Computed values

compound & symmetry & case & functional & remark & result \\
\hline
alpha-quartz SiO2 & - & zirconium–copper defect pair (Zr_Si–Cu_i), charge 0, spin 1/2, about C1 symmetry, nucleus: Cu with 3 O at 2.13 to 2.44 Å and 1 Zr at 2.61 Å, part of the defect and with the most spin & r2SCAN on HSE06 geometries & transition-metal guests' couplings missed their lab check; this charge is never the stable one; much of the isotropic part may be the PAW potential's error; the orbital term is left out, and may be large & ⁶³Cu isotropic hyperfine constant 4364 MHz \\
baddeleyite-type HfO2 & - & sulfur–copper defect pair (S_O–Cu_i), charge +2, spin 1/2, on the O site with 3 Hf at a mean 2.08 Å, about C1 symmetry, nucleus: Cu with 3 O at 1.91 to 1.95 Å, 1 S at 2.25 Å and 2 Hf at 2.60 to 2.61 Å, part of the defect and with the most spin & DD-PBE0 on HSE06 geometries & transition-metal guests' couplings missed their lab check; much of the isotropic part may be the PAW potential's error; the orbital term is left out, and may be large & ⁶³Cu isotropic hyperfine constant -357 MHz \\
α-Al2O3 & - & lanthanum–copper defect pair (La_Al–Cu_i), charge 0, spin 1/2, about C1 symmetry, nucleus: Cu with 3 O at 1.95 to 2.00 Å and 1 Al at 2.17 Å, part of the defect and with the most spin & HSE06 hybrid DFT & transition-metal guests' couplings missed their lab check; this charge is never the stable one & ⁶³Cu isotropic hyperfine constant 2934 MHz; dipolar ⁶³Cu hyperfine coupling A_dip (A∥ = A_iso + 2A_dip) 58.7 MHz \\
diamond cubic Si & - & tin–copper defect pair (Sn_Si–Cu_i), charge 0, spin 1/2, about C2v symmetry, nucleus: Cu with 9 Si at 2.44 to 2.79 Å and 1 Sn at 2.77 Å, part of the defect and with the most spin & HSE06 hybrid DFT & transition-metal guests' couplings missed their lab check; probably depends on the cell's size & ⁶³Cu isotropic hyperfine constant 1356 MHz; dipolar ⁶³Cu hyperfine coupling A_dip (A∥ = A_iso + 2A_dip) 0.24 MHz \\
BN & F-43m & Cu on B's site, charge -1, spin 1/2, about Cs symmetry, nucleus: Cu with 4 N at 1.81 to 1.82 Å, part of the defect and with the most spin & r2SCAN on HSE06 geometries & transition-metal guests' couplings missed their lab check; much of the isotropic part may be the PAW potential's error; the orbital term is left out, and may be large & ⁶³Cu isotropic hyperfine constant -161 MHz \\
wurtzite ZnO & - & copper–sodium defect pair (Cu_Zn–Na_Zn), charge 0, spin 1, about Cs symmetry, nucleus: Cu with 4 O at 1.84 to 1.93 Å, part of the defect and with the most spin & HSE06 hybrid DFT & transition-metal guests' couplings missed their lab check; much of the isotropic part may be the PAW potential's error; the orbital term is left out, and may be large & ⁶³Cu isotropic hyperfine constant -275 MHz \\